| compound | space group | expt. | method | result |
|---|---|---|---|---|
| Pd₄Y₃ | R3̄, No. 148 | - | phonons alone in r²SCAN, at 300 K | mean free path of electrons at 300 K 8.1 nm |
| La₃S₄ | I4/mmm, No. 139 | La3S4 (cubic, I-43d): resistivity = 350 μΩ cm (300 K) | phonons alone in r²SCAN, at 300 K | mean free path of electrons at 300 K 8.4 nm; phonon-limited resistivity at 300 K 38.01 μΩ cm |
| PdTi₂C | P6₃/mmc, No. 194 | - | phonons alone in r²SCAN, at 300 K | mean free path of electrons at 300 K 3.1 nm; phonon-limited resistivity at 300 K 39.23 μΩ cm |
| CdPd₂Sr₂ | Immm, No. 71 | - | phonons alone in PBEsol, at 300 K | mean free path of electrons at 300 K 15.4 nm |